Computed values

CsTl3Bi2 [P6/mmm]
functional: r2SCAN+rVV10
E$_{form}$: 0.0 eV atom⁻¹

RbCu$_{2}$Sb$_{2}$ [C2/m]
functional: r²SCAN
volume per atom: 26 Å^3/atom

Ba$_{3}$CoO$_{5}$ (101) [I4/mcm]
functional: r²SCAN
energy of adsorption E$_{ad}$ of H bound to an anion: -2.25 eV

TiRh$_{4}$ [I4/m]
functional: r²SCAN
modulus of elasticity in shear: 121 GPa
tensile modulus: 314 GPa

MgZn7Ta8O28 [C2]
functional: r2SCANh
net magnetization: 0.0 μB/atom

MnSn2 [I4/mcm], (111) surface
functional: r²SCAN
work function φ: 4.2 eV

CdGeO$_{3}$ ilmenite (0001)
functional: r²SCAN
electron affinity (semilocal DFT): 3.46 eV
semilocal IP: 5.79 eV

TiBe$_{8}$Sn$_{7}$As$_{12}$P$_{4}$ [P1]
functional: r2SCANh
net magnetization: 0.0 μB/atom

Ti$_{4}$AlGe$_{7}$ (112) [I$\bar{4}$m2]
functional: PBEsol
E$_{surf}$: 1.5 J m-2

Sc$_{4}$SiTe$_{3}$ [R$\bar{3}$m]
functional: r2SCAN+rVV10
E$_{form}$: -1.2 eV atom⁻¹

PbSnTe$_{2}$ [R$\bar{3}$m]
functional: r²SCAN
E$_{form}$: -0.4 eV atom⁻¹

HfZrO [P2$_{1}$/c]
functional: r²SCAN
volume per atom: 16 Å^3/atom

Hg$_{2}$SeS [P$\bar{4}$m2]
functional: r²SCAN
E$_{form}$: -0.2 eV atom⁻¹

ZnMoO$_{4}$ [P$\bar{1}$], Zn$_\text{i}$ center
functional: the study of a defect (r2SCAN, against HSE06's band edges)
formation energy of the defect with the Fermi level at mid-gap, under growth conditions that favour it: 0.36 eV
interstitial E$_{f}$ at E$_{F}$ = E$_{g}$/2 (elemental chemical potential): -0.77 eV

Bi$_{8}$Se$_{3}$ [R$\bar{3}$m]
functional: rev-vdW-DF2
E$_{form}$: -0.2 eV atom⁻¹

SmAgO2 [R-3m]
functional: the study of doping limits (r2SCAN, against HSE06's band edges)
n-type doping limit below the CBM: 1.46 eV
p-type dopability limit above the valence band edge: 0.52 eV
doping limit (lesser of n-type and p-type): 0.52 eV